Simulation summary

According to transition-state theory on optB88-vdW//r²SCAN+rVV10, AlCl3 adsorbed on a full inhibitor layer of (dimethylamino)trimethylsilane (bound by SiMe3(NMe2) → SiC5H14N* + ½ H2; 2.0 per nm²), less one molecule per cell, on bare tungsten(110) (1.48 nm² cell) (remark: not checked against measurements; with estimated vibrations) has an activation energy of non-dissociative desorption at 250 °C (Arrhenius) of 2.80 eV, a common logarithm of k_des in s⁻¹ for the molecularly adsorbed species leaving intact at 150 °C of -16.7, a common logarithm of k_des in s⁻¹ for the molecularly adsorbed species leaving intact at 250 °C of -10.3 and a common logarithm of k_des in s⁻¹ for the molecularly adsorbed species leaving intact at 350 °C of -6.0.

At the transition-state theory on optB88-vdW//r²SCAN+rVV10 level, RuO4 adsorbed on a full inhibitor layer of benzotriazole (bound by benzotriazole + NH2* → C6H4N3* + NH3; 3.4 per nm²) on NH2/NH-terminated amorphous Si3N4 (4.3 NH2/nm², 4.3 NH/nm²) (1.16 nm² cell) (remark: not checked against measurements; one patch of a glass that a learned potential made; the slab has a lower form; with estimated vibrations) shows an activation energy of non-dissociative desorption at 250 °C (Arrhenius) of 0.67 eV, a common logarithm of k_des in s⁻¹ for the molecularly adsorbed species leaving intact at 150 °C of 7.4, a common logarithm of k_des in s⁻¹ for the molecularly adsorbed species leaving intact at 250 °C of 8.9 and a common logarithm of k_des in s⁻¹ for the molecularly adsorbed species leaving intact at 350 °C of 10.0.

According to transition-state theory on rev-vdW-DF2//r²SCAN+rVV10, MoO2Cl2 adsorbed on a full inhibitor layer of butylphosphonic acid (bound by BuPO3H2 → PC4H10O3* + ½ H2; 5.7 per nm²), less one molecule per cell, on bare ruthenium(0001) (1.57 nm² cell) (remark: not checked against measurements; the reference layer relaxed to a lower form; with estimated vibrations) has an activation energy of non-dissociative desorption at 400 °C (Arrhenius) of 1.86 eV, a common logarithm of k_des in s⁻¹ for the molecularly adsorbed species leaving intact at 250 °C of -0.5, a common logarithm of k_des in s⁻¹ for the molecularly adsorbed species leaving intact at 400 °C of 3.5 and a common logarithm of k_des in s⁻¹ for the molecularly adsorbed species leaving intact at 550 °C of 6.0.

According to transition-state theory on r²SCAN+rVV10, HfCl4 adsorbed on a full inhibitor layer of butyltrihydroxysilane (bound by Si(nBu)(OH)3 + H* → SiC4H11O2* + H2O; 2.8 per nm²) on amorphous SiO2 film surface with an areal OH density of 4.1/nm² (1.45 nm² cell) (remark: not checked against measurements; one patch of a glass that a learned potential made; the slab has a lower form; with estimated vibrations) has an activation energy of non-dissociative desorption at 250 °C (Arrhenius) of 1.64 eV, a log10 of the frequency factor for molecular desorption in s⁻¹ at 250 °C of 17.4, a common logarithm of k_des in s⁻¹ for the molecularly adsorbed species leaving intact at 150 °C of -2.1, a common logarithm of k_des in s⁻¹ for the molecularly adsorbed species leaving intact at 250 °C of 1.6 and a common logarithm of k_des in s⁻¹ for the molecularly adsorbed species leaving intact at 350 °C of 4.2.